HSE03 gives Ta substituting for Nb (site 2 of 2) in Ca2Nb3O8 in C2/m (1 in 6) (remark: doubtful: the average over energy may be far from the value at the Fermi level itself, and can even change the other way) a density of states within about 0.4 eV of the Fermi level of 0.033 states/eV per atom.

r²SCAN predicts that Bi$_{\mathrm{Sb}}$ (next to 3 Cr and 3 Fe) in CrFe$_{3}$Sb$_{4}$ in P$\bar{3}$m1, #164 (1 in 16) (remark: doubtful: the run may have ended in a false, metastable or unconverged electronic or spin state) has a density of states within about 0.4 eV of the Fermi level of 0.668 states/eV per atom, a spin polarisation near the Fermi level of -26.84 %, a net spin moment of the cell of 42.4 μB and a largest spin moment on one atom of 3.442 μB.

r²SCAN gives a neutral Al-on-Fe antisite in NbMnFeAl in F-43m (32-atom cell) a density of states within about 0.4 eV of the Fermi level of 0.546 states/eV per atom, a spin polarisation near the Fermi level of -32.29 %, a net spin moment of the cell of 36.77 μB and a largest spin moment on one atom of 3.401 μB.

HSE06 predicts that neutral V$_{\mathrm{Ge}}$ (site 2 of 7) in Sn$_{4}$Si$_{4}$CGe$_{7}$ in Pm, #6 (32-atom cell) has a density of states within about 0.4 eV of the Fermi level of 0.210 states/eV per atom.

PBEsol gives trigonal PuGa$_{3}$ a density of states within about 0.4 eV of the Fermi level of 1.248 states/eV per atom and a largest spin moment on one atom of 4.868 μB.

SOGGA gives Al$_{\mathrm{In}}$ (site 4 of 5) in In$_{5}$Ga$_{2}$Te$_{5}$Se$_{2}$ in Cm, #8 (1 in 15) a density of states within about 0.4 eV of the Fermi level of 0.404 states/eV per atom.

HISS gives neutral Pt$_{\mathrm{i}}$ in Y$_{8}$Pt$_{3}$PSe$_{4}$ in R$\bar{3}$m, #166 (32-atom cell) a density of states within about 0.4 eV of the Fermi level of 0.462 states/eV per atom.

PBEsol predicts that Fe substituting for V (8-fold site) in V3Ag2 in I4/mmm (1 in 15) has a density of states within about 0.4 eV of the Fermi level of 0.970 states/eV per atom.